Computed values

Zr (space group P63/mmc), interstitial O, under 1 bar of O2, if no compound forms / RPBE on rescaled r2SCAN geometries (remark: the same calculation in r2SCAN missed its lab check on heats of solution; beyond the dilute limit, so only a formal value) / log10 of the solubility in O atoms per host atom (100 °C): 63.6 / log10 of the solubility in O atoms per host atom (400 °C): 33.2 / log10 of the solubility in O atoms per host atom (800 °C): 19.2